DFT results

Formula, Space group, Case, Functional, Result
cubic ScZr₃N, "Pm-3m, No. 221", -, SOGGA11, lowest zone-center optical phonon frequency (negative if imaginary) 141.6 cm⁻¹
rhombohedral InGaAsSb, "R3m, No. 160", -, DFT (PBEsol), lowest zone-center optical phonon frequency (negative if imaginary) 37.81 cm⁻¹
Cd4SnS5, I4/mmm, -, PET-OMAD-S (machine-learned potential), elastic stiffness constant C44 25.78 GPa; Poisson's ratio ν_H in the Hill approximation 0.309; polycrystalline P-wave velocity 4.394 km s⁻¹; polycrystalline shear wave velocity 2.312 km s⁻¹; Debye temperature from elastic constants 281.6 K
Ga2AlP2As, Cm, "+1.6% uniaxial strain along [100], other dimensions held", hybrid DFT (HSE06), "computed direct gap E_g,dir 2.116 eV"